DFT results

We ran r2SCAN on tetragonal Sr2Au7Zn (P-4m2) and found that its mean density of states in a window of roughly ±0.4 eV centred on EF is 0.373 states/eV per atom.